Q: What does r2SCAN+rVV10 give for trigonal Te?
A: The shear elastic modulus is 16 GPa and the tensile modulus is 39 GPa.
In the lab, it shows a shear modulus of 16 GPa (trigonal) and a Young's modulus of 43 GPa (trigonal).

Task: estimate the r2SCAN, with independent particles result for CsHgIn6 (R-3m, #166).
Answer: extinction coefficient κ of the film at a wavelength of 365 nm 3.28 and refractive index n of the film at 365 nm 1.41

Task: estimate the an optimally tuned hybrid with spin-orbit coupling result for orthorhombic Cd2SnO4.
Answer: calculated band gap 2.38 eV

Task: estimate the DFT (LDA) result for the (01-15) surface of Y4NiS3 (R-3m) (no spin).
Answer: surface energy per unit area 1.08 J m-2

Task: estimate the DFT-r2SCAN result for ScCrC2 (Pmmn, #59).
Answer: compression modulus 201 GPa

Q: What does DFT-r2SCAN give for a (10-10)-oriented HfN surface (P6_3/mmc, #194)?
A: The E_vac − E_F is 3.28 eV.
When HfN (Fm-3m) is measured, the work function is 3.7 eV.

Task: estimate the DFT-r2SCAN result for LuMn4Al8 (I4/mmm).
Answer: max. atomic moment 2.67 μ_B, magnetic polarization J 0.00 T, abs(P(E_F)) 0.00 % and energy of the lowest non-ferromagnetic order relative to the ferromagnetic state -31 meV per magnetic atom

Task: estimate the r2SCAN, of the electrons alone, at long wavelengths result for Bi4Te5S (R-3m, #166).
Answer: birefringence 1.007 and refractive index 4.544

Q: What does r2SCAN+rVV10 give for AcAs (Fm-3m, #225)?
A: The theoretical density is 7.59 g/cc, the energy above the lowest-energy combination of other phases is -429 meV atom⁻¹ and the cohesive energy of the solid is 5.23 eV per atom.

Q: What does r2SCAN, from the optical spectrum give for Zr3N2 (R-3c)?
A: The conduction-electron plasma energy is 3.07 eV.

Task: estimate the DFT-HSE06 result for Sr5Bi2O2 (P4/mmm, #123).
Answer: ΔH_f -1.80 eV per atom

Q: What does G0W0@r2SCAN give for AgSnTe2 (P4/mmm, #123)?
A: The τ_e at 2 eV (G₀W₀) is 12.0 fs, the λ_IMFP of electrons at an energy of 2 eV (G0W0) is 15.0 nm, the λ_IMFP of electrons at an energy of 5 eV (G0W0) is 2.7 nm, the hot-hole lifetime at 2 eV (G0W0) is 4.0 fs and the hole λ_inel (2 eV, G₀W₀) is 3.3 nm.

Task: estimate the DFT-HSE06 result for Na2Al2Te3S (P1, #1).
Answer: calculated min. direct gap 2.98 eV

Q: What does DFT-r2SCAN give for a (10-11)-oriented Ti2InN surface (P6_3/mmc, #194)?
A: The surface energy per unit area is 1.69 J m-2.

Task: estimate the HSE06+D3 result for AgPbI3 (Cmc2_1, #36).
Answer: ΔH_f -0.48 eV per atom

Task: estimate the G0W0@r2SCAN, with spin-orbit coupling where it matters, at 300 K result for ilmenite CdSnO3 (R-3).
Answer: G0W0 hole density-of-states effective mass 12.71 mₑ

Q: What does r2SCAN+rVV10 give for Na3Se2S (P-62m)?
A: The magnetic moment is 0.00 μB per atom.

Q: What does r2SCAN, from the optical spectrum give for La3RhSn (Pnma, #62) (wavelength: 633, thickness: 10)?
A: The conduction-electron plasma energy is 1.92 eV.

Task: estimate the DFT-r2SCAN result for La4SnTe3 (I4/mmm, #139).
Answer: volume 34.8 Å^3/atom

Q: What does DFT-r2SCAN give for Lu3CO2 (C2/c, #15)?
A: The electrical resistivity at 300 K is 15.4 uOhm cm.

Q: What does r2SCAN+rVV10 give for InSb3Te6 (P2_1/m, #11)?
A: The shear elastic modulus is 8 GPa and the tensile modulus is 21 GPa.

Q: What does DFT-r2SCAN give for InGaTe (Imma, #74)?
A: The shear elastic modulus is 13 GPa and the tensile modulus is 34 GPa.

Task: estimate the r2SCAN+rVV10 result for BaGa2As2 (P21/c).
Answer: calculated min. direct gap 1.58 eV

Task: estimate the DD-RSH-CAM with spin-orbit coupling result for pyrochlore Y2Hf2O7 (Fd-3m).
Answer: calculated band gap 5.98 eV

Task: estimate the DFT-r2SCAN result for a (101)-oriented LiSbO3 surface (Pnna, #52).
Answer: surface energy per unit area 1.36 J m-2

Task: estimate the DFT-PBEsol result for Rh2As (Pnma, #62).
Answer: theoretical density 11.07 g/cc, energy above the lowest-energy combination of other phases 62 meV atom⁻¹ and electronic density of states at the Fermi level N(E_F) 0.70 per eV per atom

Q: What does DFT-r2SCAN give for CsTlCaO3 (C2/c, #15)?
A: The volume is 18.6 Å^3/atom.

Q: What does DFT-HSE06 give for In6TeO12 (R-3, #148)?
A: The calculated band gap is 2.87 eV.

Task: estimate the DFT-HSE06 result for Ca2Fe2N3 (C2/m, #12).
Answer: calculated band gap 1.40 eV

Task: estimate the DFT-r2SCAN result for NaAlTe2 (I4/mcm).
Answer: ΔH_f -0.83 eV per atom

Q: What does ensemble Monte Carlo (on r2SCAN's valleys corrected by HSE06) give for ZnInAlSe4 (I-4, #82)?
A: The transient electron drift velocity averaged over the initial 50 nm at 20 kV/cm is 0.73 10⁷ cm/s and the electron drift velocity at 20 kV/cm is 0.885 10⁷ cm/s.

Task: estimate the DFT-r2SCAN result for the (01-12) surface of mu-Nb6Fe7 (R-3m).
Answer: surface energy per unit area 2.64 J m-2